Calculated properties

At the LAK with a full core hole on r²SCAN geometries level, an O atom (neighbours Ga at 1.88 Å (which has 4 O), In at 2.22 Å (6 O), In at 2.28 Å (5 O), In at 2.31 Å (6 O)) in non-crystalline InGaZnO4 formed by cooling at 3 kelvin per picosecond (no defects, quench #2, broadening = 1 eV, energy calibrated to expt. ZnO peak) (remark: not checked against measurements; a learned potential made the glass) shows a peak absorption cross section at the oxygen K edge (1st peak out of 2) of 1.25 Mb and a X-ray absorption cross-section σ at the 2nd of 2 O K-edge peaks of 0.99 Mb.

According to r²SCAN with a full core hole, an O atom (neighbours Zn at 1.98 Å (which has 4 O), Zn at 1.99 Å (4 O), Zn at 2.06 Å (3 O), In at 2.10 Å (5 O); 2.74 Å from the defect) at an O vacancy (charge 0; the missing O was bonded to 2 In and 2 Zn; nearest metals Zn at 1.6 Å, Zn at 1.8 Å, In at 1.9 Å, In at 2.8 Å and Zn at 2.9 Å) in amorphous indium zinc oxide with an atomic In:Zn ratio of 1:3 (broadening of 1 eV, energy axis shifted so the ZnO peak matches experiment) (remark: not checked against measurements; a learned potential made the glass) has a peak absorption cross section at the oxygen K edge (1st peak out of 3) of 0.86 Mb, a X-ray absorption cross-section σ at the 2nd of 3 O K-edge peaks of 0.78 Mb and an oxygen K-edge X-ray absorption cross section at peak 3 of 3 of 0.35 Mb.

At the r²SCAN with a full core hole level, an O atom (neighbours Zn at 2.00 Å (which has 4 O), In at 2.10 Å (5 O), In at 2.11 Å (6 O), Zn at 2.13 Å (4 O); 2.59 Å from the defect) at an O vacancy (charge 0; the missing O was bonded to 2 In and 2 Zn; nearest metals In at 1.4 Å, Zn at 2.2 Å, Zn at 2.6 Å, Zn at 2.6 Å and In at 2.7 Å) in amorphous InGaZnO_x (In/Ga/Zn molar ratio 5/1/6) (broadening of 1 eV, energy axis shifted so the ZnO peak matches experiment) (remark: not checked against measurements; a learned potential made the glass) shows a peak absorption cross section at the oxygen K edge (1st peak out of 3) of 1.04 Mb, a X-ray absorption cross-section σ at the 2nd of 3 O K-edge peaks of 0.71 Mb and an oxygen K-edge X-ray absorption cross section at peak 3 of 3 of 0.47 Mb.

According to r²SCAN with half a core hole, an O atom (of a hydroxyl; neighbours Ga at 1.90 Å (which has 4 O), Zn at 2.04 Å (4 O); H at 0.981 Å; 0.98 Å from the defect) at interstitial H (charge +1; as a hydroxyl; nearest metals Ga at 2.4 Å, Zn at 2.6 Å, In at 2.6 Å, Ga at 3.1 Å and Ga at 3.5 Å) in amorphous InGaZnO_x (In/Ga/Zn molar ratio 1/1/4) (broadening of 1 eV, energy axis shifted so the ZnO peak matches experiment) (remark: not checked against measurements; a learned potential made the glass) has a peak absorption cross section at the oxygen K edge (1st peak out of 2) of 1.55 Mb and a X-ray absorption cross-section σ at the 2nd of 2 O K-edge peaks of 0.44 Mb.

At the r²SCAN with half a core hole level, an O atom (neighbours Zn at 1.94 Å (which has 4 O), Zn at 1.97 Å (4 O), In at 2.13 Å (6 O); 2.43 Å from the defect) at an O vacancy (charge +2; the missing O was bonded to 4 In; nearest metals In at 2.1 Å, In at 2.3 Å, In at 2.3 Å, In at 2.6 Å and Zn at 3.0 Å) in amorphous indium zinc oxide with an atomic In:Zn ratio of 1:1 (broadening of 1 eV, energy axis shifted so the ZnO peak matches experiment) (remark: not checked against measurements; a learned potential made the glass) shows a peak absorption cross section at the oxygen K edge (1st peak out of 2) of 0.80 Mb and a X-ray absorption cross-section σ at the 2nd of 2 O K-edge peaks of 0.99 Mb.

According to LAK with a full core hole on r²SCAN geometries, an O atom (neighbours Zn at 1.89 Å (which has 4 O), Zn at 2.02 Å (4 O), In at 2.04 Å (5 O), Zn at 2.14 Å (4 O)) in amorphous InGaZnO_x (In/Ga/Zn molar ratio 4/2/3) (no defects, quench #4, broadening = 1 eV, energy calibrated to expt. ZnO peak) (remark: not checked against measurements; a learned potential made the glass) has a peak absorption cross section at the oxygen K edge (1st peak out of 3) of 0.81 Mb, a X-ray absorption cross-section σ at the 2nd of 3 O K-edge peaks of 0.88 Mb and an oxygen K-edge X-ray absorption cross section at peak 3 of 3 of 0.56 Mb.

At the r²SCAN with half a core hole level, an O atom (neighbours Ga at 1.83 Å (which has 4 O), Ga at 1.87 Å (4 O), In at 2.27 Å (6 O); 2.13 Å from the defect) at an O vacancy (charge +2; the missing O was bonded to 1 In and 2 Ga; nearest metals Ga at 2.0 Å, Ga at 2.1 Å, In at 2.2 Å, Ga at 3.2 Å and In at 3.2 Å) in amorphous indium gallium oxide with an atomic In:Ga ratio of 3:1 (broadening of 1 eV, energy axis shifted so the ZnO peak matches experiment) (remark: not checked against measurements; a learned potential made the glass) shows a peak absorption cross section at the oxygen K edge (1st peak out of 4) of 1.09 Mb, a X-ray absorption cross-section σ at the 2nd of 4 O K-edge peaks of 1.29 Mb, an oxygen K-edge X-ray absorption cross section at peak 3 of 4 of 0.83 Mb and a σ_abs at the 4th of 4 O K-edge maxima of 0.42 Mb.

According to r²SCAN with half a core hole, an O atom (neighbours Ga at 1.77 Å (which has 4 O), Ga at 1.94 Å (3 O), Ga at 1.95 Å (6 O); 3.23 Å from the defect) at an O vacancy (charge 0; the missing O was bonded to 3 Ga; nearest metals Ga at 1.7 Å, Ga at 1.9 Å, Ga at 3.1 Å, Ga at 3.2 Å and Ga at 3.7 Å) in amorphous Ga2O3 (1 eV broadening, energy scale calibrated to ZnO's measured peak) (remark: not checked against measurements; a learned potential made the glass; includes a lasting rearrangement of the glass) has a peak absorption cross section at the oxygen K edge (1st peak out of 3) of 0.75 Mb, a X-ray absorption cross-section σ at the 2nd of 3 O K-edge peaks of 1.27 Mb and an oxygen K-edge X-ray absorption cross section at peak 3 of 3 of 0.51 Mb.

At the r²SCAN with a full core hole level, the mean spectrum of 32 random O atoms in amorphous InGaZnO_x (In/Ga/Zn molar ratio 2/2/1) (non-defective, convolved with a 1 eV broadening function, energies calibrated using the peak observed for ZnO) (remark: not checked against measurements; a learned potential made the glass) shows a σ_peak of the O K-edge absorption (single peak) of 0.92 Mb.

According to r²SCAN with half a core hole, an O atom (neighbours Ga at 1.84 Å (which has 5 O), In at 2.06 Å (6 O), In at 2.17 Å (6 O)) in amorphous InGaZnO_x (In/Ga/Zn molar ratio 4/1/1) (no defects, quench #2, broadening = 1 eV, energy calibrated to expt. ZnO peak) (remark: not checked against measurements; a learned potential made the glass) has a peak absorption cross section at the oxygen K edge (1st peak out of 3) of 0.82 Mb, a X-ray absorption cross-section σ at the 2nd of 3 O K-edge peaks of 0.99 Mb and an oxygen K-edge X-ray absorption cross section at peak 3 of 3 of 0.39 Mb.

At the r²SCAN with half a core hole level, an O atom (neighbours In at 2.13 Å (which has 6 O), In at 2.25 Å (5 O), In at 2.28 Å (6 O), In at 2.30 Å (6 O)) in amorphous InGaZnO_x (In/Ga/Zn molar ratio 5/1/3) (no defects, quench #2, broadening = 1 eV, energy calibrated to expt. ZnO peak) (remark: not checked against measurements; a learned potential made the glass) shows a peak absorption cross section at the oxygen K edge (1st peak out of 3) of 1.17 Mb, a X-ray absorption cross-section σ at the 2nd of 3 O K-edge peaks of 1.02 Mb and an oxygen K-edge X-ray absorption cross section at peak 3 of 3 of 0.52 Mb.

According to r²SCAN with half a core hole, an O atom (of a hydroxyl; neighbours Ga at 1.86 Å (which has 4 O), In at 2.13 Å (5 O); H at 0.973 Å; 0.97 Å from the defect) at interstitial H (charge +1; as a hydroxyl; nearest metals Ga at 2.3 Å, Zn at 2.7 Å, In at 2.7 Å, Ga at 2.9 Å and In at 2.9 Å) in amorphous InGaZnO_x (In/Ga/Zn molar ratio 1/3/2) (broadening of 1 eV, energy axis shifted so the ZnO peak matches experiment) (remark: not checked against measurements; a learned potential made the glass) has a peak absorption cross section at the oxygen K edge (1st peak out of 2) of 1.60 Mb and a X-ray absorption cross-section σ at the 2nd of 2 O K-edge peaks of 0.42 Mb.

At the r²SCAN with half a core hole level, an O atom (neighbours Zn at 1.96 Å (which has 4 O), In at 2.07 Å (5 O), In at 2.34 Å (6 O)) in amorphous InGaZnO_x (In/Ga/Zn molar ratio 3/1/2) (no defects, quench #3, broadening = 1 eV, energy calibrated to expt. ZnO peak) (remark: not checked against measurements; a learned potential made the glass) shows a peak absorption cross section at the oxygen K edge (1st peak out of 3) of 0.78 Mb, a X-ray absorption cross-section σ at the 2nd of 3 O K-edge peaks of 1.11 Mb and an oxygen K-edge X-ray absorption cross section at peak 3 of 3 of 0.50 Mb.

According to r²SCAN with a full core hole, an O atom (neighbours In at 2.07 Å (which has 5 O), In at 2.18 Å (6 O), In at 2.25 Å (6 O)) in amorphous InGaZnO_x (In/Ga/Zn molar ratio 3/1/1) (no defects, quench #4, broadening = 1 eV, energy calibrated to expt. ZnO peak) (remark: not checked against measurements; a learned potential made the glass) has a peak absorption cross section at the oxygen K edge (1st peak out of 2) of 0.83 Mb and a X-ray absorption cross-section σ at the 2nd of 2 O K-edge peaks of 1.03 Mb.

At the r²SCAN with half a core hole level, an O atom (of a hydroxyl; neighbours In at 2.22 Å (which has 5 O), In at 2.30 Å (6 O), In at 2.45 Å (6 O); H at 0.986 Å; 0.99 Å from the defect) at interstitial H (charge +1; as a hydroxyl; nearest metals In at 2.6 Å, Ga at 2.6 Å, In at 2.6 Å, Ga at 2.6 Å and In at 2.9 Å) in amorphous InGaZnO_x (In/Ga/Zn molar ratio 2/1/1) (broadening of 1 eV, energy axis shifted so the ZnO peak matches experiment) (remark: not checked against measurements; a learned potential made the glass; includes a lasting rearrangement of the glass) shows a peak absorption cross section at the oxygen K edge (1st peak out of 2) of 0.85 Mb and a X-ray absorption cross-section σ at the 2nd of 2 O K-edge peaks of 1.45 Mb.

According to r²SCAN with a full core hole, an O atom (neighbours Ga at 1.86 Å (which has 4 O), In at 2.13 Å (5 O), In at 2.23 Å (5 O), In at 2.31 Å (6 O); 2.62 Å from the defect) at an O vacancy (charge +2; the missing O was bonded to 1 In and 2 Ga; nearest metals Ga at 2.0 Å, In at 2.4 Å, Ga at 2.6 Å, Zn at 2.6 Å and In at 3.2 Å) in amorphous InGaZnO_x (In/Ga/Zn molar ratio 1/2/1) (broadening of 1 eV, energy axis shifted so the ZnO peak matches experiment) (remark: not checked against measurements; a learned potential made the glass; includes a lasting rearrangement of the glass) has a peak absorption cross section at the oxygen K edge (1st peak out of 2) of 1.01 Mb and a X-ray absorption cross-section σ at the 2nd of 2 O K-edge peaks of 0.89 Mb.